DFT results

formula	symmetry	case	theory	remark	result
CaHfMn4Si4	C2/m	-	r²SCAN	-	DOS within ~0.2 eV of EF 0.494 states/eV per atom; DOS spin polarization near EF -21.97 %; max. atomic spin moment ms 2.410 μ_B
BePb₂SrTi	P4/nmm	ε_biax = -1.5% in the (001) plane	GGA-PBEsol	doubtful	DOS within ~0.2 eV of EF 0.599 states/eV per atom; max. atomic spin moment ms 0.853 μ_B
O₂S₂TaY	R3̄m	-	DFT-LDA	doubtful	DOS within ~0.2 eV of EF 0.117 states/eV per atom
L10 NiZn	P4/mmm	uniaxial strain ∥ [110]: +0.5%	WC	-	DOS within ~0.2 eV of EF 0.298 states/eV per atom; ΔE vs. the undeformed cell 0.114 meV/atom; uniaxial stress (tension positive) 0.617 GPa
β-cobalt monoaluminide	-	uniaxial strain ∥ [001]: +2.25%	PW91	-	DOS within ~0.2 eV of EF 0.429 states/eV per atom
Ga₂Zn	Fm3̄m	-	GGA-PBEsol	-	DOS within ~0.2 eV of EF 0.333 states/eV per atom; Fermi-surface average of vF 13.20 10⁵ m/s
BBi₄GaSb₂	P3m1	-	revPBE	-	DOS within ~0.2 eV of EF 0.290 states/eV per atom
AgTe	F-43m	on the lattice of AgSe	MS2	-	DOS within ~0.2 eV of EF 0.620 states/eV per atom; Fermi-surface average of vF 7.543 10⁵ m/s